Calculated properties

K2RuTe3O12 [R-3m] / DFT (r2SCAN) / Te 5p orbital occupancy per atom 1.2 / mean energy of the filled tellurium 5p states measured from the valence band edge -7.13 eV / O 2p orbital occupancy per atom 4.9 / mean energy of the filled oxygen 2p states measured from the valence band edge -3.87 eV
Mn2PtGe [P4/mmm] / DFT (r2SCAN) / Ge 4p orbital occupancy per atom 3.3 / Ge 4p-band center vs. EF (occupied states) -4.23 eV
In4PtIrSr2 [Amm2, #38] / DFT (r2SCAN) / In 5p orbital occupancy per atom 2.3 / In 5p-band center vs. EF (occupied states) -2.75 eV
Sn3InNi4Ca2 [P-4m2, #115] / DFT (r2SCAN) / Ni 3d orbital occupancy per atom 9.0 / Ni 3d-band center vs. EF (occupied states) -1.69 eV / In 5s orbital occupancy per atom 1.3 / In 5s-band center vs. EF (occupied states) -5.84 eV / In 5p orbital occupancy per atom 2.4 / In 5p-band center vs. EF (occupied states) -3.13 eV
InBi3O7 [C2221, #20] / DFT (r2SCAN) / In 5p orbital occupancy per atom 0.7 / mean energy of the filled indium 5p states measured from the valence band edge -3.92 eV / O 2p orbital occupancy per atom 4.9 / mean energy of the filled oxygen 2p states measured from the valence band edge -3.06 eV
alpha-Zr [P63/mmc] / DFT (r2SCAN) / Zr 4d orbital occupancy per atom 3.1 / Zr 4d-band center vs. EF (occupied states) -1.57 eV
SnTiSe3 [P21/m, #11] / r2SCAN+rVV10 / Ti 3d orbital occupancy per atom 2.6 / Ti 3d-band center vs. EF (occupied states) -2.97 eV / Sn 5s orbital occupancy per atom 1.8 / Sn 5s-band center vs. EF (occupied states) -6.26 eV / Sn 5p orbital occupancy per atom 1.8 / Se 4p orbital occupancy per atom 4.5
La2ZrPt4Ge3 [P-4m2] / DFT (r2SCAN) / Pt 5d orbital occupancy per atom 8.9 / Pt 5d-band center vs. EF (occupied states) -3.89 eV / Ge 4s orbital occupancy per atom 1.4 / Ge 4s-band center vs. EF (occupied states) -9.28 eV / Ge 4p orbital occupancy per atom 2.9 / Ge 4p-band center vs. EF (occupied states) -3.64 eV
KH3PO3F [P21/c, #14] / DFT (r2SCAN) / O 2p orbital occupancy per atom 5.0 / mean energy of the filled oxygen 2p states measured from the valence band edge -2.18 eV / F 2p orbital occupancy per atom 5.7 / mean energy of the filled fluorine 2p states measured from the valence band edge -2.69 eV
Ga4IrNiSc2 [Amm2, #38] / DFT (r2SCAN) / Ga 4s orbital occupancy per atom 1.1 / Ga 4s-band center vs. EF (occupied states) -6.91 eV / Ga 4p orbital occupancy per atom 2.4 / Ga 4p-band center vs. EF (occupied states) -3.33 eV
AgCuMg2 [Fm-3m, #225] / DFT (r2SCAN) / Cu 3d orbital occupancy per atom 9.9 / Cu 3d-band center vs. EF (occupied states) -3.02 eV / Ag 4d orbital occupancy per atom 9.9 / Ag 4d-band center vs. EF (occupied states) -5.57 eV
Sn3PtSr2 [Cm, #8] / DFT (r2SCAN) / Pt 5d orbital occupancy per atom 9.2 / Pt 5d-band center vs. EF (occupied states) -3.27 eV / Sn 5s orbital occupancy per atom 1.6 / Sn 5s-band center vs. EF (occupied states) -7.60 eV / Sn 5p orbital occupancy per atom 3.1 / Sn 5p-band center vs. EF (occupied states) -2.86 eV
AuNiLa2 [Pmc21, #26] / DFT (r2SCAN) / Au 5d orbital occupancy per atom 9.5 / Au 5d-band center vs. EF (occupied states) -5.25 eV
SeIBr [Cm, #8] / r2SCAN+rVV10 / Se 4p orbital occupancy per atom 3.9 / I 5p orbital occupancy per atom 4.9 / mean energy of the filled iodine 5p states measured from the valence band edge -2.11 eV / Br 4p orbital occupancy per atom 5.2 / mean energy of the filled bromine 4p states measured from the valence band edge -2.36 eV
AlInNi2La2 [Cm, #8] / DFT (r2SCAN) / In 5s orbital occupancy per atom 1.1 / In 5s-band center vs. EF (occupied states) -5.92 eV / In 5p orbital occupancy per atom 2.2 / In 5p-band center vs. EF (occupied states) -2.12 eV / Al 3p orbital occupancy per atom 2.2 / Al 3p-band center vs. EF (occupied states) -2.28 eV
In5Hf6Sb [Cmmm, #65] / DFT (r2SCAN) / Sb 5s orbital occupancy per atom 1.4 / Sb 5s-band center vs. EF (occupied states) -10.44 eV / Sb 5p orbital occupancy per atom 3.3 / Sb 5p-band center vs. EF (occupied states) -4.25 eV
InTiHf2 [I4/mmm, #139] / DFT (r2SCAN) / In 5p orbital occupancy per atom 2.6 / In 5p-band center vs. EF (occupied states) -2.59 eV
Au6Ag2Cu [C2/m, #12] / DFT (r2SCAN) / Cu 3d orbital occupancy per atom 9.8 / Cu 3d-band center vs. EF (occupied states) -2.30 eV / Ag 4d orbital occupancy per atom 9.9 / Ag 4d-band center vs. EF (occupied states) -4.64 eV / Au 5d orbital occupancy per atom 9.8 / Au 5d-band center vs. EF (occupied states) -4.40 eV
LaRhCuGa2 [I-4m2] / DFT (r2SCAN) / La 5d orbital occupancy per atom 2.1 / La 5d-band center vs. EF (occupied states) -2.50 eV / La 4f orbital occupancy per atom 0.2 / La 4f-band center vs. EF (occupied states) -1.80 eV / Rh 4d orbital occupancy per atom 8.4 / Rh 4d-band center vs. EF (occupied states) -2.51 eV
Bi3GaCa3 [Pnma, #62] / r2SCAN+rVV10 / Ga 4s orbital occupancy per atom 1.2 / Ga 4s-band center vs. EF (occupied states) -6.84 eV / Ga 4p orbital occupancy per atom 2.1 / Bi 6s orbital occupancy per atom 1.8 / Bi 6s-band center vs. EF (occupied states) -10.86 eV / Bi 6p orbital occupancy per atom 4.4
AuTl2RbO2 [Pnnm, #58] / r2SCAN+rVV10 / Au 5d orbital occupancy per atom 9.4 / mean energy of the filled gold 5d states measured from the valence band edge -2.81 eV / O 2p orbital occupancy per atom 5.0 / mean energy of the filled oxygen 2p states measured from the valence band edge -2.60 eV
RhNiLaSi2 [I-4m2, #119] / DFT (r2SCAN) / Rh 4d orbital occupancy per atom 8.4 / Rh 4d-band center vs. EF (occupied states) -3.29 eV / Si 3p orbital occupancy per atom 2.9 / Si 3p-band center vs. EF (occupied states) -3.47 eV
Al2Ru [I4/mmm, #139] / DFT (r2SCAN) / Ru 4d orbital occupancy per atom 7.6 / Ru 4d-band center vs. EF (occupied states) -3.11 eV / Al 3p orbital occupancy per atom 2.1 / Al 3p-band center vs. EF (occupied states) -4.45 eV
Na3BrCl2 [P-3m1, #164] / DFT (r2SCAN) / Br 4p orbital occupancy per atom 5.7 / mean energy of the filled bromine 4p states measured from the valence band edge -0.90 eV / Cl 3p orbital occupancy per atom 5.8 / mean energy of the filled chlorine 3p states measured from the valence band edge -1.59 eV